PBEsol predicts that a sheet of NiFI (remark: doubtful) has an electron work function of 4.5 eV.

PBE gives a sheet of TiSSe (in-plane ε_xx = ε_yy = +2.4%) (remark: doubtful) an electron work function of 5.4 eV.

PBE+D3(BJ) predicts that a sheet of CuSnO2 (ΔL/L_0 = +2.4% along the in-plane direction orthogonal to a shortest lattice vector, other dimensions clamped) (remark: doubtful) has an electron work function of 5.2 eV.

PBEsol gives a sheet of SnVSe4 (in-plane uniaxial ε = -0.5%, ⊥ shortest lattice translation) an electron work function of 5.4 eV.

PBE gives a sheet of indium sesquitelluride (In2Te3) (at the lattice parameters of Sb2Te3) an electron work function of 5.4 eV.

HSE06 predicts that a sheet of VSe2 (+2.4% biaxial strain in its plane) (remark: not the ground state; doubtful: this k-mesh is coarse for a metal) has an electron work function of 4.8 eV.

PBE gives a sheet of ordered GeTe0.5SSe0.5 (remark: doubtful) an electron work function of 5.3 eV.

PBE+D3(BJ) gives a sheet of CuCaCl4 an electron work function of 6.8 eV.

PBEsol gives a sheet of TaSeS (remark: doubtful) an electron work function of 5.6 eV.

WC predicts that a sheet of ZrSeTe (in-plane uniaxial ε = -1%, ⊥ shortest lattice translation) (remark: doubtful) has an electron work function of 4.9 eV.

WC predicts that a sheet of WNbTe3S has an electron work function of 5.0 eV.

PBE+SOC gives a sheet of ordered W0.5Mo0.5S2 (ΔL/L_0 = +1.5% along the in-plane direction orthogonal to a shortest lattice vector, other dimensions clamped) an electron work function of 5.7 eV.

optB88-vdW gives a sheet of TiSeTe (remark: doubtful) an electron work function of 4.4 eV.

r2SCAN gives a sheet of Hf2VS4Se2 an electron work function of 6.0 eV.

PBEsol gives a sheet of MoSTe an electron work function of 4.4 eV.

PBE predicts that a sheet of MoTaSe3S (remark: doubtful) has an electron work function of 5.5 eV.